Calculated properties

r2SCAN predicts that Sr4F9 (space group I4/mmm) has a formation energy from the elements of -3.88 eV atom⁻¹.

r2SCAN+rVV10 predicts that tetragonal AlAuTe2 (space group I-42m, #121) has a formation energy from the elements of -0.29 eV atom⁻¹.

r2SCAN+rVV10 predicts that hexagonal Bi2In6Rh (space group P-62m, #189) has a formation energy from the elements of -0.12 eV atom⁻¹.

r2SCAN predicts that tetragonal PtRhSc2 (space group P4/mmm, #123) has a formation energy from the elements of -1.18 eV atom⁻¹.

r2SCAN gives orthorhombic Zn3NiHf2 (space group Pmm2, #25) a formation energy from the elements of -0.30 eV atom⁻¹.

r2SCAN+rVV10 predicts that monoclinic UCe2Na3Se6 (space group C2/m, #12) has a formation energy from the elements of -1.82 eV atom⁻¹.

r2SCAN+rVV10 gives orthorhombic In2MgLiBr5 (space group Cmc21, #36) a formation energy from the elements of -1.25 eV atom⁻¹.

r2SCAN gives cubic CeBa6O8 (space group Fm-3m, #225) a formation energy from the elements of -2.97 eV atom⁻¹.